Computed values

amorphous B50Al36Ca14 oxide / r2SCAN+rVV10 (remark: a learned potential made the glass) / density: 2.493 g/cm³ / Young's modulus: 77.7 GPa / mean coordination of the cations: 4.04 / mean bond length: 1.775 Å / formation energy: -2.91 eV/atom
amorphous Ta-Nb-O (cation ratio Ta:Nb = 60:40) / r2SCAN+rVV10 (remark: a learned potential made the glass) / density: 6.151 g/cm³ / Young's modulus: 77.5 GPa / mean coordination of the cations: 5.59 / mean bond length: 1.956 Å / formation energy: -2.95 eV/atom
amorphous Ti58Si33Nb9 oxide / DFT-r2SCAN (remark: a learned potential made the glass) / static dielectric constant: 14.6
amorphous HfLuON (31.8 at.% Hf, 5.6 at.% Lu, 43.8 at.% O and 18.8 at.% N) / r2SCAN+rVV10 (remark: a learned potential made the glass) / density: 9.870 g/cm³ / Young's modulus: 160 GPa / mean coordination of the cations: 6.05 / mean bond length: 2.148 Å / formation energy: -3.11 eV/atom
amorphous Te-Ge-Ga (19 at.% Ge and 13 at.% Ga, balance Te) / r2SCAN+D3 (remark: a learned potential made the glass) / formation energy: -0.0564 eV/atom
amorphous lanthanum tantalum hafnium oxide (La0.68Ta0.27Hf0.05O1.795) / r2SCAN+rVV10 (remark: a learned potential made the glass) / density: 6.904 g/cm³ / Young's modulus: 74.6 GPa / mean coordination of the cations: 6.53 / mean bond length: 2.344 Å / formation energy: -3.58 eV/atom
amorphous Fe-B-Co (12 at.% B and 5 at.% Co, balance Fe) / DFT-r2SCAN (remark: a learned potential made the glass) / density: 7.503 g/cm³ / mean coordination: 12.3 / mean bond length: 2.516 Å / formation energy: 0.0727 eV/atom
amorphous AlSiYON (16.9 at.% Al, 16.9 at.% Si, 8.5 at.% Y, 28.8 at.% O and 28.8 at.% N) / r2SCAN with HSE06's shift (remark: a learned potential made the glass) / calculated Tauc gap: 4.60 eV / refractive index at 633 nm: 1.944